Calculated properties

Formula, System, Theory, Heat of solution of Sb at saturation [eV], Change of volume by one atom of Sb [Å³]
AlZr2C MAX phase, dilute Sb solute, r2SCAN, -0.40, 0.8